We ran rev-vdW-DF2//r2SCAN+rVV10 on the reaction Mo(CO)6 → Mo(CO)5* + CO* at a full inhibitor layer of 1,2,4-triazole (bound by triazole → C2H3N3*; 2.7 per nm²) on W(110) (clean surface) (1.48 nm² of surface per supercell) (remark: not checked against measurements) and found that its energy of the adsorbed products relative to the separated reactants is -1.50 eV.